Calculated properties

Within r2SCAN on r2SCAN+rVV10 geometries, an N atom (bonded to 2 C and Zr, and to W of the surface; one of 2 alike) of intact adsorbed ZrCp(NMe2)3 on bare W(110) (coverage 0.88 per nm²) (remark: partly dissociated, with a bond stretched by over 18%) is found to have a Bader effective charge of nitrogen in the ground state of -1.29 e, a Bader charge on N in the core-hole state, including the charge of the hole of -1.22 e and an increase in the adsorbate's Bader electron population with the core hole (an overestimate of the charge transfer) of 0.65.

the reaction Ru(acac)2(CO)2* → Ru(acac)2(CO)* + CO* on Al-terminated RuAl(100) precovered with 14.9 Al per nm² (1.61 nm² cell, acac: acetylacetonate) was studied in rev-vdW-DF2 (remark: this method missed its lab check on clean surfaces' barriers; the program warned about an electronic state; an adsorbed state may be short-lived; the layer is metastable), where its forward activation barrier from the adsorbed reactant equals 0.94 eV.

Within r²SCAN, Ga on Si's site next to Mg on Si's site in α-quartz SiO2 in P3221 (in its lowest form at each charge) (remark: the pair may not be bound; not checked against measurements) is found to have a relaxation volume for q = -2, E_F at the VBM of 22.0 Å³ and a ΔV_rel (q = -2, E_F = E_C) of -7.8 Å³.

An O atom (bonded to 1 Ga and 3 Zn; 2.70 Å from the defect) at interstitial H (charge -1; as a hydroxyl; nearest metals In at 2.4 Å, Zn at 2.4 Å, In at 2.5 Å, Ga at 2.6 Å and In at 3.1 Å) in amorphous In-Ga-Zn oxide (In:Ga:Zn = 3:2:1) was studied in r²SCAN (remark: such values missed their lab check; a learned potential made the glass; metals trap two of the electrons, and in HSE06 such forms are almost never as stable as charge +1; the sign means little, as η is near 1), where its ¹⁷O NMR quadrupolar coupling parameter C_Q equals 3.87 MHz and its EFG tensor asymmetry equals 0.90.

Within r2SCAN ΔSCF on r2SCAN+rVV10 geometries, a surface O atom (bonded to H and 3 La; 0.4 Å above the adsorbate-free surface's top heavy atom) beside reacted acetylacetone (enol) (split into C5H7O2 (on La) and H (on O)) on bare hexagonal La₂O₃(0001) surface (adsorbed at an areal density of 0.83/nm²) (remark: its lab check passed, but had no case like this; the substrate's O line converged slowly; other products may be lower; a little less sure, as it converged slowly) is found to have an O 1s binding energy shift relative to the substrate peak of 2.67 eV and a ΔBE_final(O 1s) vs. substrate peak of 1.34 eV.

Within harmonic transition-state theory on RPBE//rev-vdW-DF2, the reaction Si3H8* → SiH3SiHSiH3* + H* on Si-terminated NbSi2(10-12) precovered with 6.5 Br per nm² (1.53 nm² cell) (remark: the surface itself rearranges; the layer rearranges into a higher form than its reference, and a lower one may exist; an adsorbed state may be short-lived; the barrier may be far too high, as the top wasn't joined to the reactant; getting through the layer probably has a higher barrier; no saddle, as the path falls straight to the products) is found to have a log10 k_b (s⁻¹ per site, unit coverages) at 300 °C of 3.5.

defect complex V_In + 3 H near the heterointerface of an amorphous HfO₂ film on amorphous In₂O₃ (z = 3.0 Å into amorphous In₂O₃, with z = 0 at interface 1) was studied in r²SCAN (remark: one site in one model; includes a wider rearrangement of the stack; a broken-symmetry spin state; not checked against measurements), where its total detachment energy of 3 H to free atoms at unchanged charge state +2 equals 13.47 eV.

Within r²SCAN, Li_{Ga}-V_{N} in wurtzite gallium nitride (charge +1, atom: Li with 3 N at 1.93 to 1.94 Å, part of the defect) is found to have a ground-state partial charge on lithium from Bader analysis of 0.83 e.

Within DD-PBE0 on HSE06 geometries, Zr_{Y}-Oᵢ in cubic yttrium oxide (charge 0, spin 1/2, on the Y site with 6 O at a mean 2.28 Å, about C1 symmetry, nucleus: Y with 7 O at 2.24 to 2.48 Å, 2.3 Å from the atom with the most spin) (remark: this charge is never the stable one) is found to have a Voronoi spin population of the atom of -0.006 electrons.

An O atom (of a hydroxyl; neighbours Ga at 1.91 Å (which has 4 O), Ga at 1.94 Å (5 O); H at 0.997 Å; 1.0 Å from the defect) at interstitial H (charge +1; as a hydroxyl; nearest metals Ga at 2.4 Å, Ga at 2.5 Å, Ga at 2.5 Å, Zn at 2.6 Å and In at 3.1 Å) in non-crystalline In–Ga–Zn oxide with [In]:[Ga]:[Zn] = 1:3:2 was studied in r2SCAN ΔSCF (remark: a learned potential made the glass; without the cell's charged background, about 0.2 eV higher per unit of positive charge), where its O 1s core-level binding energy shift relative to the O average in the defect-free film equals 1.96 eV.

A freestanding 3.05 nm (101̄0) film of tantalum nitride in P6̄m2 (24 atomic planes, top and bottom surfaces differ, upper one terminated by Ta) was studied in RPBE on rescaled r2SCAN geometries (remark: not checked against measurements), where its formation energy per atom relative to the parent bulk crystal at 0 K equals 0.112 eV atom⁻¹ and its energy relative to bulk, normalised to the nominal surface area (T = 0 K) equals 2.51 J/m^2.

Br loss from MoOBr₂* to give MoOBr* and Br* on the Si-terminated (110) facet of Mo₃Si already carrying 11.8 O adatoms per nm² (periodic surface cell of 1.35 square nanometres) was studied in harmonic transition-state theory on RPBE//rev-vdW-DF2 (remark: the surface itself rearranges; the layer rearranges into a higher form than its reference, and a lower one may exist; the layer has a lower arrangement that the search missed; the saddle has no imaginary mode on a rigid slab), where its 200 °C forward rate constant, log10(k/s⁻¹) equals 11.6, its 300 °C forward rate constant, log10(k/s⁻¹) equals 11.7 and its 400 °C forward rate constant, log10(k/s⁻¹) equals 11.8.

Within HSE06, C_{O}-Liᵢ in monoclinic hafnium oxide in P2₁/c (charge 0, spin 1/2, on the O site with 4 Hf at a mean 2.20 Å, about C1 symmetry, nucleus: O with 4 Hf at 2.12 to 2.28 Å, 2.72 Å from the atom with the most spin) is found to have an a_iso(¹⁷O) of -12.3 MHz, an electron–nuclear dipolar coupling constant T for ¹⁷O (A∥ = A_iso + 2T) of -3.90 MHz, a ¹⁷O C_Q of 0.72 MHz, an asymmetry parameter of the electric-field-gradient (EFG) tensor of 0.43, a Voronoi spin population of the atom of 0.025 electrons and a local s-channel spin population (PAW-sphere projection) of 0.002 electrons.

A Mg_{B} center in c-boron nitride (charge 0, spin 1/2, about C3v symmetry, nucleus: N with 4 B at 1.56 to 1.57 Å, 2.34 Å from the atom with the most spin, mean of 3 alike) was studied in DD-PBE0 on HSE06 geometries, where its ¹⁴N Fermi contact hyperfine constant equals 5.19 MHz, its axial part b of the ¹⁴N hyperfine interaction (A∥ = a_iso + 2b) equals 4.38 MHz, its ¹⁴N nuclear quadrupole coupling constant equals 0.53 MHz and its Voronoi spin population of the atom equals 0.068 electrons.

the MgCl + NiPr₂ dissociation channel of the isolated MgCl(NiPr₂) molecule was studied in B2GP-PLYP-D3(BJ)//ωB97X-D3(BJ) (remark: not checked against measurements), where its bond dissociation energy D_0 equals 3.08 eV.

Within HSE06 ΔSCF on r2SCAN+rVV10 geometries, a C atom (bonded to 3 H and N; one of 2 alike) of intact adsorbed SiMe3(NMe2) on pristine (010) facet of β-phase Ga₂O₃ (adsorbed at an areal density of 0.73/nm²) (remark: not checked against measurements; the surface is metastable, as it has a lower form) is found to have a C 1s CLS (reference: C bonded to 3 H and 1 N in gaseous TMSDMA) of 0.48 eV.

Si,Sn co-doped antipolar orthorhombic Pbca ZrO₂ with 6.25% Si and 6.25% Sn on the cation sites (zero stress, one Zr₂₈Si₂Sn₂O₆₄ special quasirandom structure (SQS)) was studied in r2SCAN+rVV10 (remark: not checked against measurements; the monoclinic phase is strongly distorted; a more distorted form of the stress-free monoclinic phase is lower), where its energy referenced to the monoclinic P2_1/c phase equals 46.5 meV per formula unit.

Within HSE06+D3(BJ)//r2SCAN+rVV10, a single S adatom on monolayer WS2 (remark: not checked against measurements) is found to have an adsorption energy referenced to the isolated gas-phase atom (negative if bound) of -1.929 eV.

Zn₀.₆₇Mg₀.₃₃O with 4.17% of anion sites occupied by Se, in the layered hexagonal form held flat (zero stress, one Zn₃₂Mg₁₆O₄₆Se₂ special quasirandom structure (SQS)) was studied in r²SCAN (remark: not checked against measurements), where its energy relative to the wurtzite phase equals 87.1 meV per formula unit.

Within r2SCAN+rVV10, a bilayer of boron phosphide on MoSSe (Se-Mo-S from the bottom) in AbA Ac stacking (sites lettered from the bottom, anions in capitals, strained to a common lattice) (remark: not checked against measurements) is found to have a ΔE relative to AbA Ba stacking of 26.95 meV per unit cell, a vertical separation between the closest atomic planes of neighboring layers of 3.744 Å and a potential step ΔV (upper minus lower vacuum) of -611.6 mV.

The band of the O-H stretch of hydrogen-bonded OH bonded to two Al and Zn (the lower in wavenumber of 2 such; one mode per cell) at the reacting site after the step O-SiMe3* + ZnEt2 → O-ZnEt* + SiMe3Et (earlier: SiMe3(NMe2) binds at O-H and loses NMe2 as HNMe2) on hydroxylated α-Al₂O₃(0001) with a bridging OH density of 15.3 nm⁻² (slab model with a cell area of 1.4 nm²) was studied in PBEsol (remark: not checked against measurements; another conformer than in r2SCAN+rVV10; the product may have lower forms), where its infrared intensity I_⊥ (per cell, field perpendicular to the surface plane) equals 1.8 km/mol.

Within HSE06, B on Mg's site next to Ti on Mg's site in MgO in Fm-3m (charge -1, spin 1, about Cs symmetry, nucleus: B with 1 O at 1.35 Å, 1 Ti at 2.17 Å and 2 Mg at 2.51 Å, part of the defect, 2.17 Å from the atom with the most spin) (remark: the sign means little, as η is near 1) is found to have a boron-11 quadrupole coupling constant (QCC) of -3.06 MHz and an asymmetry parameter of the electric-field-gradient (EFG) tensor of 0.99.

Within rev-vdW-DF2 with HSE06 band edges, an Agᵢ center in zinc-blende gallium antimonide (atoms exchanged with reservoirs of the pure elements) (remark: an unsure finite-size correction; a lower state may be missing; not checked against measurements) is found to have a defect formation energy with E_F halfway between the VBM and CBM of 1.46 eV and an energetically most favorable charge state, Fermi level halfway between VBM and CBM of 1 e.

Within r²SCAN, F_{O}-F_{O} in cubic scandium oxide (lowest-energy configuration for each charge state) (remark: the supercell may bias an open shell's anisotropy; not checked against measurements) is found to have a min. slope of formation energy vs. (001) biaxial tensile strain across orientational variants of the defect, q = -1, E_F = VBM of -117 meV/%, a max. slope of formation energy vs. (001) biaxial tensile strain across orientational variants of the defect, q = -1, E_F = VBM of -61 meV/%, a dE_f/dε for uniaxial stress ∥ [110] (ε > 0 in tension, q = -1, E_F = E_VBM, min. over orientations) of -73 meV/% and a formation energy change per unit tensile strain under [110] uniaxial stress, highest value over orientations, q = -1, E_F at the valence band maximum of -17 meV/%.